First-principles data

Cu(111) + 1.5 O/nm² (adsorbed on the bare surface), 0.66 nm² cell by r2SCAN+rVV10 → mean Bader charge (added O bonded to 3 Cu, in an fcc hollow) -1.01 e, mean O-Cu bond length (added O bonded to 3 Cu, in an fcc hollow) 1.869 Å
isolated system of one neutral nitrogen atom and one neutral arsenic atom, lowest electronic state found, classical scattering by the repulsive part of the potential, by centre-of-mass energy by scalar-relativistic CCSD(T) (remark: not checked against measurements) → momentum-transfer cross section (at 100 eV) 2.40 Å², momentum-transfer cross section (at 300 eV) 1.36 Å²
amorphous InGaZnO4 (cooled at 3 K/ps), In atom (neighbours O at 2.02, 2.07, 2.12, 2.22 and 2.25 Å; nearest metal Ga at 3.07 Å; 2.33 Å from the defect) at an O vacancy (charge +2; the missing O was bonded to 3 In and 1 Zn; nearest metals In at 2.2 Å, In at 2.3 Å, In at 2.6 Å, Zn at 2.7 Å and Ga at 3.1 Å) by LAK ΔSCF on r2SCAN geometries (remark: not checked against measurements; a learned potential made the glass; without the cell's charged background, about 0.2 eV higher per unit of positive charge) → core-level In 3d binding-energy shift (relative to its element's mean in the defect-free film) 0.25 eV
Ru(CH2CHCHCH2)(CO)3 adsorbed on the Ru (0001) facet by optB88-vdW//rev-vdW-DF2 (remark: the same calculation in rev-vdW-DF2 missed its lab check) → adsorption energy (negative if bound) -4.00 eV, formation energy (against Ru(s), CH4(g), H2O(g) and H2(g)) 5.92 eV
dissociation of AsO2H into AsO2 and H in the gas phase by CCSD(T)//ωB97X-D3(BJ) (remark: not checked against measurements) → bond dissociation energy at 0 K 2.54 eV
Ge-doped InGaZnO4 (R3m, 25% of In sites substituted, 3.1×10²¹ cm⁻³), crystal with Ga and Zn in separate layers, periodic array of neutral dopants, at the undoped r2SCAN lattice, no spin-orbit coupling by TASK on r2SCAN geometries (remark: not checked against measurements) → number of free electrons per dopant 1
Co/Si-terminated CoSi(100) with adsorbed CHNH2 by rev-vdW-DF2 → shortest bond from adsorbate C to surface Si 1.88 Å, shortest bond from adsorbate C to surface Co 1.99 Å, shortest bond from adsorbate N to surface Co 2.02 Å, C-H bond length within the adsorbate 1.09 Å, C-N bond length within the adsorbate 1.41 Å, longest N-H bond length within the adsorbate 1.03 Å
Al substituting for one Si atom at a depth of 4.2 Å in Si-terminated RhSi(011) (MnP structure), axes b < a < c by BEEF-vdW on rescaled rev-vdW-DF2 geometries (remark: the same calculation in rev-vdW-DF2 missed its lab check on pure metals) → substitution energy (Al taken from solid Al, Si returned to solid Si) 0.19 eV
zinc-blende SiGe [F-43m], P on Si's site next to interstitial H, an ordered alloy, charge +1, spin 1/2, about C3v symmetry, nucleus: Si with 4 Ge at 2.39 to 2.40 Å, 5.79 Å from the atom with the most spin, mean of 3 alike by PBEsol on HSE06 geometries (remark: this charge is never the stable one) → net spin on the atom (in its Voronoi cell) 0.020 electrons
amorphous Al2O3 with 7.2 OH/nm², reaction O-H* + MoO2Cl2 → O-MoO2Cl* + HCl at a full inhibitor layer of ethanethiol (bound by EtSH + OH* → C2H5S* + H2O; 4.5 per nm²), less one molecule per cell,, 1.11 nm² cell, gas at 10 Pa by transition-state theory on HSE06-D3(BJ)//r2SCAN+rVV10 (remark: not checked against measurements; one patch of a glass that a learned potential made; the slab has a lower form; with estimated vibrations) → Arrhenius activation energy of the reaction from the adsorbed state (400 °C) 0.59 eV, log10 of the rate constant of the reaction from the adsorbed state in s⁻¹ (400 °C) 8.8, log10 of the reverse rate constant in s⁻¹ (400 °C) 10.6, log10 of the reaction probability per collision (400 °C) -0.2
initially bare TiN(100), after replacing 5.6 N per nm² by 3 F each, removal of one surface atom as NF3(g), 0.71 nm² cell by rev-vdW-DF2//r2SCAN+rVV10 (remark: not checked against measurements; a rebuilt layer, which a real surface needn't reach; an upper bound) → removal energy (at the easiest site found, with any ligands taken from the surface) 16.34 eV
transition state on the gas-phase abstraction pathway from SiHCl3 + O to SiCl3 + OH, triplet path by ωB97X-D3(BJ) → Si-H distance (breaking bond) 1.57 Å, Si-H Mayer bond order (breaking bond) 0.70, O-H distance (forming bond) 1.38 Å, O-H Mayer bond order (forming bond) 0.31
single N-for-O substitution in an amorphous oxide with cation composition In:Ga:Zn = 1:2:1, charge 0, with N bonded to Ga at 1.96 Å, Ga at 1.97 Å, Zn at 2.06 Å, In at 2.15 Å by DFT-r2SCAN (remark: a learned potential made the glass) → Bader charge of that N -1.30 e
substitutional In at the Ta site 1.3 Å below the Al-terminated Al3Ta(110) surface, In relaxes off the site by rev-vdW-DF2 → height of In above the clean surface's top atoms 0.79 Å, displacement of In from the lattice site 2.05 Å, distance from In to the nearest Al 2.79 Å, Bader charge of In -0.43 e, largest displacement of a host atom 0.20 Å
4H-SiC [P63mc], B on C's site next to interstitial H, 4H polytype, charge -1, spin 1/2, on the quasi-cubic site of C, about Cs symmetry, nucleus: B with 1 H at 1.31 Å and 4 Si at 1.93 to 1.99 Å, part of the defect, 1.31 Å from the atom with the most spin by DD-PBE0 on HSE06 geometries (remark: this charge is never the stable one; rough, as it's sensitive to the k-mesh) → isotropic ¹¹B hyperfine coupling a 22.9 MHz, axial ¹¹B hyperfine coupling b (A∥ = a + 2b) 2.85 MHz
the gas-phase reaction SnH2Et2 → SnH2Et + Et by ωB97M-V//PBE0-D3(BJ) → bond dissociation enthalpy at 298 K 269.6 kJ/mol, Gibbs energy of reaction at 298 K and 1 bar 212 kJ/mol, Gibbs energy of reaction at 500 K and 1 bar 172 kJ/mol, Gibbs energy of reaction at 700 K and 1 bar 132 kJ/mol
CoSi2(111) (bare, Si-Co-Si termination), F atom (in F4Mo; bonded to Mo; one of 3 alike) of reacted MoF6 (split into F4Mo (on Co and Si) and 2 × F (on Si)), coverage 0.91 per nm² by r2SCAN+rVV10 (remark: other products may be lower) → bond length F-Mo 1.84 Å, height above the adsorbate-free surface's top heavy atom 2.5 Å
isolated Cu adatom on Co(0001) whose top layer contains Pb at a fraction of 1/4 by transition-state theory on r2SCAN+rVV10 with RPBE's prefactor (remark: not checked against measurements; the added element's arrangement is assumed) → rate per path of hopping in the easiest direction (25 °C) 23000 s⁻¹, rate per path of hopping in the easiest direction (100 °C) 930000 s⁻¹, rate per path of hopping in the easiest direction (250 °C) 6.2e+07 s⁻¹, rate per path of hopping in the easiest direction (400 °C) 6.3e+08 s⁻¹
gas-phase protolysis Pt(MeCp)(CH3)3 + HCl → Pt(CH3)3Cl + MeCpH, MeCpH: 1-methylcyclopentadiene by ωB97X-D3(BJ) → reaction entropy at 298 K and 1 bar 47.0 J/(mol K), zero-point contribution to the reaction enthalpy 7.8 kJ/mol
Al2O3/SiO2 (IL)/Si(001), O atom (bonded to 1 Si at 1.64 Å and 2 Al at 1.87 to 1.92 Å; 0.5 Å into the amorphous SiO2 from the SiO2/Al2O3 interface nearest the channel's lower face) in a stack by PBEsol ΔSCF on HSE06 geometries (remark: atoms' shifts narrowly missed their lab check; one small model of the interface) → core-level O 1s binding-energy shift (relative to the mean line inside the amorphous SiO2 on the channel's upper face) 0.18 eV, initial-state part of the O 1s shift (relative to the mean line inside the amorphous SiO2 on the channel's upper face) 0.33 eV, final-state (screening) part of the O 1s shift (relative to the mean line inside the amorphous SiO2 on the channel's upper face) -0.15 eV
adsorbate-free W(110) surface, ordered monolayer of the amine C4H11N (R-NH2 → RNH2*, R = butyl), 4.72 molecules per nm², 1 per cell by optB88-vdW on rev-vdW-DF2 geometries (remark: this kind of calculation missed its lab check; such changes were mostly too negative; noisy by about 0.05 eV) → change in work function on coating -2.94 eV
the aqueous cleavage of the Ga-As bond of Ga(OH)2(H2O)-AsH2 (a cluster model of GaAs) by OH⁻, 2 further explicit waters, etchant at 1 mol/L, hydrolysis by ωB97M-V/SMD//B3LYP-D4 (remark: this method missed its lab check; the metal has fewer neighbors than in many solids, so may react far more easily than its film; the metal may hold too few waters; ωB97M-V's barriers on metals are below measured ones) → gas-phase electronic part of the Gibbs energy barrier at 25 °C 90.6 kJ/mol, continuum solvation part of the Gibbs energy barrier at 25 °C -1.3 kJ/mol, zero-point part of the Gibbs energy barrier at 25 °C -3.3 kJ/mol, thermal enthalpy part of the Gibbs energy barrier at 25 °C -1.6 kJ/mol, entropic (-TΔS) part of the Gibbs energy barrier at 25 °C 4.1 kJ/mol
Mo(110) (clean surface), reaction MoCl5 → MoCl5* (between the inhibitors) at a full inhibitor layer of pivalic acid (bound by tBuCOOH → C5H9O* + O* + ½ H2; 2.6 per nm²), 1.54 nm² cell, gas at 10 Pa by transition-state theory on rev-vdW-DF2//r2SCAN+rVV10 (remark: not checked against measurements; from a constrained structure, not a true saddle; other bonds change too; the adsorbed precursor is ionized, so this holds only at about one per cell; the product can fall back, so it assumes a further step that takes 1 s; the top may be a constrained point on the way into the layer; with estimated vibrations) → log10 of the net rate per site in s⁻¹, ignoring competing reactions (250 °C) -2.3, log10 of the net rate per site in s⁻¹, ignoring competing reactions (400 °C) -5.0, log10 of the net rate per site in s⁻¹, ignoring competing reactions (550 °C) -6.6
a-InGaZnO (In:Ga:Zn = 3:1:2), O atom (bonded to 1 In and 3 Zn; 3.05 Å from the defect) at interstitial H (charge -1; as a hydroxyl; nearest metals Zn at 2.2 Å, In at 2.4 Å, In at 2.6 Å, In at 2.7 Å and Ga at 3.0 Å) by LAK on r2SCAN geometries (remark: such values missed their lab check; a learned potential made the glass; metals trap two of the electrons, and in HSE06 such forms are almost never as stable as charge +1) → quadrupole coupling C_Q of ¹⁷O -1.62 MHz
an O vacancy near the interface of amorphous Al2O3 on amorphous InGaZn4O7, 0.7 Å into the amorphous Al2O3 from interface 1, at a site bonded to 2 Al + 1 Zn by DFT-HSE06 (remark: one site in one model) → net spin moment (charge state 0) 0.00 μB, shortest distance across the vacancy, Al-Zn (charge state 0) 2.50 Å
the gas-phase ion-pair formation e⁻ + AcOtBu → CH3C(O)OC(CH3)2⁺ + CH3⁻ + e⁻, parent molecule: tert-butyl acetate by B2GP-PLYP-D3(BJ)//ωB97X-D3(BJ) (remark: not checked against measurements) → thermochemical threshold energy at 0 K 9.94 eV
Si(100)-(2×1), with one H on each dimer atom, reaction Ru(tmm)(CO)3 → Ru(tmm)(CO)2* + CO (Ru(tmm)(CO)3 = tricarbonyl(trimethylenemethane)ruthenium) at a full inhibitor layer of butylphosphonic acid (bound by BuPO3H2 + H* → PC4H10O3* + H2; 5.1 per nm²), 1.18 nm² cell, gas at 10 Pa by transition-state theory on rev-vdW-DF2//r2SCAN+rVV10 (remark: not checked against measurements; a surface atom is drawn up, over an unknown barrier; from a constrained structure, not a true saddle; its electronic state is in doubt; other bonds change too; with estimated vibrations) → Arrhenius activation energy of the reaction from the adsorbed state (250 °C) 5.32 eV, log10 of the rate constant of the reaction from the adsorbed state in s⁻¹ (250 °C) -36.9, log10 of the reaction probability per collision (250 °C) -50.8
monoclinic ZrO2, F_i–Ge_Zr complex, charge -1, on the O site with 3 Zr at 2.05 to 2.16 Å, atom: F with 3 Zr at 2.17 to 2.45 Å, 7 O at 2.39 to 2.77 Å and 1 Ge at 2.71 Å, part of the defect by PBEsol ΔSCF on r2SCAN geometries (remark: such values missed their lab check, which had only other elements) → core-level F 1s binding-energy shift (relative to F on O's site at charge +1) -1.57 eV
amorphous SiO2 with 2.1 OSiMe3 and 2.1 OH per nm², etch step (*O)3Si(OSi(CH3)3) + HF(g) → (*O)3SiF + Si(CH3)3(OH)(g) (HF replacing OSi(CH3)3), at the Si that starts bonded to O at 1.59, O at 1.61, O at 1.65 and O at 1.65 Å, whose 1.59 Å bond breaks, 1.45 nm² cell by rev-vdW-DF2//r2SCAN+rVV10 (remark: not checked against measurements; one patch of a glass that a learned potential made; one site of one small amorphous model) → adsorption energy before reaction (negative if bound) -0.42 eV, reaction energy (from the separated reactants to the separated products) 0.12 eV, reaction energy (from the separated reactants to the adsorbed products, before desorption) -0.39 eV, desorption energy of the gaseous product 0.51 eV
H loss from CH3CCH* to give CH3CC* and H* on Si-terminated C49-TiSi2(021) (a axis shortest, b axis longest) by harmonic transition-state theory on rev-vdW-DF2 (remark: this method missed its lab check on barriers) → log10 of the forward rate constant in s⁻¹ (200 °C) 9.8, log10 of the forward rate constant in s⁻¹ (300 °C) 10.4, log10 of the forward rate constant in s⁻¹ (400 °C) 10.8, log10 of the backward rate constant in s⁻¹ (300 °C, per site at unit coverages) 9.1, log10 of the reaction probability per collision from the gas (300 °C) 0.0
tantalum-doped β-Ga2O3 (C2/m) at a doping level of 6.3×10²⁰ cm⁻³ (1.67% of the gallium sites), periodic array of neutral dopants, site beside 6 O, at the undoped r2SCAN lattice, site symmetry m by DFT-r2SCAN (remark: not checked against measurements) → mean nearest-neighbor distance of Ta 2.053 Å, shortest nearest-neighbor distance of Ta 1.969 Å, longest nearest-neighbor distance of Ta 2.145 Å, displacement of Ta from the lattice site 0.04 Å, magnetic moment per dopant 0.98 μB, mean nearest-neighbor distance of the replaced atom in the undoped host 1.998 Å
dissociation of SiOF(OH) into SiF(OH) and O in the gas phase by CCSD(T)//ωB97X-D3(BJ) (remark: not checked against measurements) → bond dissociation energy at 0 K 5.48 eV